Computed values

We ran PET-MAD-S 1.6 (machine-learned potential) on Ba4H3FCl4 [I-42m] and found that its G_H is 19.38 GPa, its E_Hill is 49.53 GPa, its ω_max(Γ) of the simulation cell is 909.6 1/cm, its ΔE_mix vs. P4/nmm BaFCl and P4/nmm BaHCl is -1.699 meV atom⁻¹, its ν_VRH is 0.278 and its longitudinal sound speed in the polycrystalline material is 3.856 km s⁻¹. When the (010) surface plane of cotunnite-type PbF2 (film 5.8 angstroms in thickness) is calculated with r2SCAN meta-GGA, the ionization potential is 6.39 eV. We ran DFT (PBE) on the (110) surface of MoSi2-type Ti2Zn [I4/mmm] (6.4 Å film) and found that its D(E) averaged from about 0.2 eV below to about 0.2 eV above E_F is 1.616 states/eV per atom. We ran DFT (PBEsol) on LaMnAs [P4/nmm] and found that its a-axis lattice constant is 3.997 Å, its c lattice constant is 7.479 Å, its density is 7.472 g/cm³, its ⟨d_NN⟩ is 2.613 Å and its shortest nearest-neighbor distance is 2.410 Å. When neutral V_N in cubic Ge3N4 [No. 220] (28-atom cell, N-rich growth conditions) is calculated with DFT (PBE) (remark: doubtful: it includes the strain energy of another functional's geometry), the E_form is 2.11 eV. When a (11-20) slab of BaSi2 (around 10 Å in thickness) is calculated with rev-vdW-DF2, the D(E) averaged from about 0.2 eV below to about 0.2 eV above E_F is 0.310 states/eV per atom. We ran revPBE on the (11-20) surface of RuCuAl4 [R-3m] (8.2 Å film) and found that its workfunction is 4.12 eV. When cubic ZrOTe [No. 198] is calculated with MACE-MPA-0 (machine-learned potential), the longitudinal sound speed in the polycrystalline material is 4.900 km s⁻¹, the transverse sound velocity v_t of the polycrystalline aggregate is 2.148 km s⁻¹ and the Debye temperature from elastic wave velocities is 276.5 K.